Simulation summary

Ge2Te3 (space group R-3) by HSE06+D3 => magnetic moment 0.00 Bohr magnetons per atom